formula & symmetry & theory & volume [Å³/atom] \\
\hline
TiVPd2Ga2 & #194 & r2SCAN & 15 \\
NiRe2O6 & #14 & r2SCAN & 11 \\
double perovskite LiSr2ReO6 & #87 & r2SCAN & 12 \\
CsCoO2 & #9 & r²SCAN+U & 18 \\